Within r²SCAN, a (0001)-oriented Mg$_{12}$Zn$_7$Al$_2$ surface in P-3, no. 147 is found to have a surface formation energy of 0.5 J/m2.
Within r²SCAN, a (100)-oriented Y$_2$Co$_3$Al$_9$ surface in Cmcm, no. 63 (non-spin-polarized) is found to have a surface formation energy of 1.8 J/m2.
The (111) surface of Ba6Cu4Sc3InO10S4 in Amm2 was studied in r²SCAN, where its surface formation energy equals 0.8 J/m2.
Within r2SCAN+rVV10, a (110)-oriented MgBeTe$_2$ surface in I-42d, no. 122 is found to have a surface formation energy of 0.5 J/m2.
Within r²SCAN, a (211)-oriented Sr$_4$Zn$_3$Si$_{20}$ surface in Pm-3n, no. 223 is found to have a surface formation energy of 0.9 J/m2.
a (10-1)-oriented GdBi$_{15}$Te$_{16}$Se$_{16}$ surface in P1, no. 1 was studied in r2SCAN+rVV10, where its surface formation energy equals 0.4 J/m2.
The (110) surface of MgCd2GeTe4 in I-4 was studied in r²SCAN, where its surface formation energy equals 0.2 J/m2.
Within GGA-PBEsol, a (21-30)-oriented Zr$_3$V$_2$Si$_3$C surface in P6$_3$/mcm, no. 193 is found to have a surface formation energy of 2.4 J/m2.
The (100) surface of Sc3ThHfCN4 in C2/m was studied in r²SCAN, where its surface formation energy equals 0.7 J/m2.
Within r2SCAN+rVV10, a (001)-oriented Cu$_2$HfI$_6$ surface in P-1, no. 2 is found to have a surface formation energy of 0.1 J/m2.
a (105)-oriented Cd$_2$Pb$_3$Bi surface in I4$_1$/amd, no. 141 was studied in r²SCAN, where its surface formation energy equals 0.3 J/m2.
a (110)-oriented CuCd$_2$MnS$_4$ surface in I-42m, no. 121 was studied in r²SCAN, where its surface formation energy equals 0.5 J/m2.